Calculated properties

gaseous In(MeCp)Me, name: methyl(methylcyclopentadienyl)indium by binary-encounter-Bethe (BEB) theory on G0W0 levels//ωB97X-D3(BJ) (remark: not checked against measurements) => electron energy at the peak of the ionization cross section 70 eV
gaseous Cd(OH), name: hydroxocadmium by binary-encounter-Bethe (BEB) theory on G0W0 levels//ωB97X-D3(BJ) (remark: not checked against measurements) => electron energy at the peak of the ionization cross section 86 eV
gaseous SnF(NH2)3, name: triamidofluorotin by binary-encounter-Bethe (BEB) theory on G0W0 levels//ωB97X-D3(BJ) (remark: not checked against measurements) => electron energy at the peak of the ionization cross section 81 eV
gaseous BMe2(OPh), name: dimethyl(phenoxy)borane by binary-encounter-Bethe (BEB) theory on G0W0 levels//ωB97X-D3(BJ) (remark: not checked against measurements) => electron energy at the peak of the ionization cross section 74 eV
gaseous AlBr3(PMe3), name: tribromo(trimethylphosphine)aluminium by binary-encounter-Bethe (BEB) theory on G0W0 levels//ωB97X-D3(BJ) (remark: not checked against measurements) => electron energy at the peak of the ionization cross section 62 eV
gaseous GeH3(SMe), name: (methanethiolato)germane by binary-encounter-Bethe (BEB) theory on G0W0 levels//ωB97X-D3(BJ) (remark: not checked against measurements) => electron energy at the peak of the ionization cross section 62 eV
gaseous GeCl2(OMe2), name: dichloro(dimethyl ether)germanium by binary-encounter-Bethe (BEB) theory on G0W0 levels//ωB97X-D3(BJ) (remark: not checked against measurements) => electron energy at the peak of the ionization cross section 69 eV
gaseous Al(CF3)Cl2, name: dichloro(trifluoromethyl)aluminium by binary-encounter-Bethe (BEB) theory on G0W0 levels//ωB97X-D3(BJ) (remark: not checked against measurements) => electron energy at the peak of the ionization cross section 85 eV
gaseous PO2Br, name: bromodioxophosphorus by binary-encounter-Bethe (BEB) theory on G0W0 levels//ωB97X-D3(BJ) (remark: not checked against measurements) => electron energy at the peak of the ionization cross section 82 eV
gaseous SbH(tBu)2, name: bis(tert-butyl)hydridoantimony by binary-encounter-Bethe (BEB) theory on Hartree-Fock orbitals with an ωB97M-V threshold (remark: not checked against measurements) => electron energy at the peak of the ionization cross section 70 eV
gaseous CF3OH, name: trifluoromethanol by binary-encounter-Bethe (BEB) theory on G0W0 levels//ωB97X-D3(BJ) (remark: not checked against measurements) => electron energy at the peak of the ionization cross section 116 eV
gaseous AsCl2(OEt), name: dichloro(ethoxy)arsine by binary-encounter-Bethe (BEB) theory on G0W0 levels//ωB97X-D3(BJ) (remark: not checked against measurements) => electron energy at the peak of the ionization cross section 72 eV
gaseous GaMe3(C2H4), name: (ethylene)trimethylgallium by binary-encounter-Bethe (BEB) theory on G0W0 levels//ωB97X-D3(BJ) (remark: not checked against measurements) => electron energy at the peak of the ionization cross section 72 eV
gaseous SbEt3, name: triethylantimony by binary-encounter-Bethe (BEB) theory on G0W0 levels//ωB97X-D3(BJ) (remark: not checked against measurements) => electron energy at the peak of the ionization cross section 66 eV
gaseous 1-C6H12, name: 1-hexene by binary-encounter-Bethe (BEB) theory on G0W0 levels//ωB97X-D3(BJ) (remark: not checked against measurements) => electron energy at the peak of the ionization cross section 72 eV
gaseous Te(NEt2)(OH), name: (diethylamido)(hydroxo)tellurium by binary-encounter-Bethe (BEB) theory on Hartree-Fock orbitals with an ωB97M-V threshold (remark: not checked against measurements) => electron energy at the peak of the ionization cross section 74 eV
gaseous ZnMe(SiCl3), name: methyl(trichlorosilyl)zinc by binary-encounter-Bethe (BEB) theory on G0W0 levels//ωB97X-D3(BJ) (remark: not checked against measurements) => electron energy at the peak of the ionization cross section 70 eV
gaseous MgCl(NEt2), name: chloro(diethylamido)magnesium by binary-encounter-Bethe (BEB) theory on G0W0 levels//ωB97X-D3(BJ) (remark: not checked against measurements) => electron energy at the peak of the ionization cross section 69 eV
gaseous MgH(OEt), name: ethoxohydridomagnesium by binary-encounter-Bethe (BEB) theory on Hartree-Fock orbitals with an ωB97M-V threshold (remark: not checked against measurements) => electron energy at the peak of the ionization cross section 72 eV
gaseous In(O2CH), name: (formato)indium by binary-encounter-Bethe (BEB) theory on G0W0 levels//ωB97X-D3(BJ) (remark: not checked against measurements) => electron energy at the peak of the ionization cross section 88 eV
gaseous SbH2(NiPr2), name: (diisopropylamido)dihydridoantimony by binary-encounter-Bethe (BEB) theory on Hartree-Fock orbitals with an ωB97M-V threshold (remark: not checked against measurements) => electron energy at the peak of the ionization cross section 71 eV
gaseous PCl2(NiPr2), name: dichloro(diisopropylamino)phosphine by binary-encounter-Bethe (BEB) theory on G0W0 levels//ωB97X-D3(BJ) (remark: not checked against measurements) => electron energy at the peak of the ionization cross section 71 eV
gaseous GaH3(py), name: trihydrido(pyridine)gallium by binary-encounter-Bethe (BEB) theory on G0W0 levels//ωB97X-D3(BJ) (remark: not checked against measurements) => electron energy at the peak of the ionization cross section 74 eV
gaseous Al(iBu)3, name: triisobutylaluminium (TIBA) by binary-encounter-Bethe (BEB) theory on G0W0 levels//ωB97X-D3(BJ) (remark: not checked against measurements) => electron energy at the peak of the ionization cross section 70 eV
gaseous SnMe2I, name: iododimethyltin by binary-encounter-Bethe (BEB) theory on G0W0 levels//ωB97X-D3(BJ) (remark: not checked against measurements) => electron energy at the peak of the ionization cross section 58 eV
gaseous SeMeBr, name: bromo(methyl)selenium by binary-encounter-Bethe (BEB) theory on G0W0 levels//ωB97X-D3(BJ) (remark: not checked against measurements) => electron energy at the peak of the ionization cross section 61 eV
gaseous ZnEt2(AsH3), name: (arsine)diethylzinc by binary-encounter-Bethe (BEB) theory on G0W0 levels//ωB97X-D3(BJ) (remark: not checked against measurements) => electron energy at the peak of the ionization cross section 71 eV
gaseous ZnH(OSiMe3), name: hydrido(trimethylsiloxo)zinc by binary-encounter-Bethe (BEB) theory on G0W0 levels//ωB97X-D3(BJ) (remark: not checked against measurements) => electron energy at the peak of the ionization cross section 77 eV
gaseous SiHFClBr, name: bromochlorofluorosilane by binary-encounter-Bethe (BEB) theory on G0W0 levels//ωB97X-D3(BJ) (remark: not checked against measurements) => electron energy at the peak of the ionization cross section 73 eV
gaseous InH2(OMe), name: dihydrido(methoxo)indium by binary-encounter-Bethe (BEB) theory on G0W0 levels//ωB97X-D3(BJ) (remark: not checked against measurements) => electron energy at the peak of the ionization cross section 80 eV
gaseous GeEt3Cl, name: chlorotriethylgermane by binary-encounter-Bethe (BEB) theory on G0W0 levels//ωB97X-D3(BJ) (remark: not checked against measurements) => electron energy at the peak of the ionization cross section 69 eV
gaseous AlCl(NHtBu), name: (tert-butylamido)chloroaluminium by binary-encounter-Bethe (BEB) theory on G0W0 levels//ωB97X-D3(BJ) (remark: not checked against measurements) => electron energy at the peak of the ionization cross section 69 eV